Computed values

r²SCAN on HSE06 geometries predicts that W on Hf's site in HfO2 (Pca21) (charge -2, spin 1, about C1 symmetry, nucleus: Hf with 7 O at 2.05 to 2.24 Å, 3.39 Å from the atom with the most spin) (remark: this charge is never the stable one; the electron may be partly the host's own) has a Voronoi spin population of the atom of 0.008 electrons. PBEsol on HSE06 geometries predicts that a nearest-neighbor Sn_Ge–V_Si pair in zinc-blende Si0.5Ge0.5 (an ordered alloy, charge 0, spin 1, about C3v symmetry, nucleus: Ge with 3 Si at 2.40 to 2.45 Å, with the most spin, mean of 3 alike) (remark: the ground state is unsure; probably depends on the cell's size) has a Voronoi spin population of the atom of 0.177 electrons. r²SCAN on HSE06 geometries gives Re_Si in quartz (silicon(IV) oxide) (P3_221) (charge +2, spin 1/2, about C2 symmetry, nucleus: Si with 4 O at 1.58 to 1.73 Å, 3.28 Å from the atom with the most spin, mean of 2 alike) a Voronoi spin population of the atom of 0.003 electrons. hybrid DFT (HSE06) gives B on C's site next to vanadium (V, which isn't a vacancy) on Si's site in 4H-SiC (P63mc) (4H polytype, charge -1, spin 1/2, on the quasi-cubic site of C and the quasi-cubic site of Si, about Cs symmetry, nucleus: Si with 3 C at 1.90 to 1.92 Å and 1 B at 1.92 Å, 3.21 Å from the atom with the most spin, mean of 2 alike) (remark: a mean over unlike nuclei or directions; sensitive to the k-mesh) a Voronoi spin population of the atom of 0.007 electrons, a spin-up minus spin-down s occupation in the atom's PAW sphere of 0.004 electrons, a net p-electron spin within the atom's projector augmented-wave sphere of 0.004 electrons and a d-projected spin magnetization within the atom's PAW sphere of -0.001 electrons.